DFT results

LaCuS3 in P21 was studied in DFT-r2SCAN, where its crystal density equals 4.63 g/cm3, its formation energy with respect to competing phases equals 107 meV/atom and its cohesive energy E_c equals 4.64 eV/atom.
Within DFT-r2SCAN, the (210) surface of SrNd2BeO5 in Pna21 (remark: with the H2O and NH3 split) is found to have an E_ads(H2O) − E_ads(NH3) on a metal or metalloid ion of -0.89 eV.